r2SCAN meta-GGA gives iron diarsenide (I4/mcm) (no spin) a formation enthalpy of 0.31 eV/atom. Experiment gives FeAs2 (orthorhombic, Pnnm) a formation enthalpy of -44 kJ/mol.

r2SCAN+rVV10 predicts that Li2GeF6 (P42/mnm) has a formation enthalpy of -3.01 eV/atom.

r2SCAN meta-GGA predicts that A15 Mo3Al (Pm-3n) has a formation enthalpy of -0.26 eV/atom.

GGA-PBEsol predicts that potassium hexafluorotantalate (Fm-3m) has a formation enthalpy of -3.27 eV/atom.

r2SCAN+rVV10 predicts that TaCu2AgS4 (P-42m) has a formation enthalpy of -0.65 eV/atom.

r2SCAN+rVV10 predicts that BiSr2Br (R-3m) has a formation enthalpy of -1.59 eV/atom.

r2SCAN+rVV10 predicts that Na2SnF6 (P42/mnm) has a formation enthalpy of -2.97 eV/atom.

r2SCAN meta-GGA gives cesium hexafluorogermanate (P-3m1) a formation enthalpy of -3.01 eV/atom.